Y3RhIr2In2Ge (No. 38) was studied in DFT (r2SCAN), where its states at Fermi level with spin-orbit coupling equals 0.60 per eV per atom.

La2MgPt3Ge4 (No. 115) was studied in DFT (r2SCAN), where its states at Fermi level with spin-orbit coupling equals 0.39 per eV per atom.

Within DFT (r2SCAN), Ag5Bi (No. 65) is found to have a states at Fermi level with spin-orbit coupling of 0.29 per eV per atom.

Within DFT (r2SCAN), MgAu4Zn2Al (No. 166) is found to have a states at Fermi level with spin-orbit coupling of 0.24 per eV per atom.

Within DFT (r2SCAN), MgRh2Ir (Imm2) is found to have a states at Fermi level with spin-orbit coupling of 0.58 per eV per atom and a cohesive energy with spin-orbit coupling of 4.92 eV/atom.

Within DFT (r2SCAN), Zr5FePb3 (No. 193) is found to have a states at Fermi level with spin-orbit coupling of 0.64 per eV per atom.

V4WRu (Cmmm) was studied in DFT (r2SCAN), where its states at Fermi level with spin-orbit coupling equals 0.47 per eV per atom and its cohesive energy with spin-orbit coupling equals 5.62 eV/atom.

BaMg6Sn2 (P4/mmm) was studied in DFT (r2SCAN), where its states at Fermi level with spin-orbit coupling equals 0.26 per eV per atom.

Within DFT (r2SCAN), LaPd2Au3 (No. 44) is found to have a states at Fermi level with spin-orbit coupling of 0.16 per eV per atom.

Mg4Au5Ge (No. 123) was studied in DFT (r2SCAN), where its states at Fermi level with spin-orbit coupling equals 0.26 per eV per atom.

Within DFT (r2SCAN), Cr2RuIr9 (No. 123) is found to have a states at Fermi level with spin-orbit coupling of 0.76 per eV per atom and a cohesive energy with spin-orbit coupling of 6.06 eV/atom.

Within DFT (r2SCAN), Sr2Pd3AlSn4 (P-4m2) is found to have a states at Fermi level with spin-orbit coupling of 0.40 per eV per atom.

Within DFT (r2SCAN), SrAu2Ga5 (No. 12) is found to have a states at Fermi level with spin-orbit coupling of 0.27 per eV per atom.

Within DFT (r2SCAN), Hf3Co2Pd (P4/mmm) is found to have a states at Fermi level with spin-orbit coupling of 0.56 per eV per atom.

Ti5Ta4W2 (No. 2) was studied in DFT (r2SCAN), where its states at Fermi level with spin-orbit coupling equals 1.23 per eV per atom and its cohesive energy with spin-orbit coupling equals 6.19 eV/atom.

NbRu2Au (No. 123) was studied in DFT (r2SCAN), where its states at Fermi level with spin-orbit coupling equals 0.52 per eV per atom.

PaNp2O6 (No. 71) was studied in DFT (r2SCAN), where its states at Fermi level with spin-orbit coupling equals 0.40 per eV per atom.

Within DFT (r2SCAN), Sr3RhSn3 (No. 12) is found to have a states at Fermi level with spin-orbit coupling of 0.52 per eV per atom.

Within DFT (r2SCAN), Ce2AuP3 (No. 62) is found to have a states at Fermi level with spin-orbit coupling of 0.38 per eV per atom.

Sr5IrAu (No. 15) was studied in DFT (r2SCAN), where its states at Fermi level with spin-orbit coupling equals 0.54 per eV per atom.

HfIr6Si4 (No. 187) was studied in DFT (r2SCAN), where its states at Fermi level with spin-orbit coupling equals 0.42 per eV per atom and its cohesive energy with spin-orbit coupling equals 6.50 eV/atom.

BiCrOsO6 (No. 163) was studied in r2SCAN+U, where its states at Fermi level with spin-orbit coupling equals 0.25 per eV per atom.

Within DFT (r2SCAN), CeU3Pu2N6 (C2/m) is found to have a states at Fermi level with spin-orbit coupling of 0.81 per eV per atom.

Within DFT (r2SCAN), Mg6Au10Zn (No. 162) is found to have a states at Fermi level with spin-orbit coupling of 0.34 per eV per atom.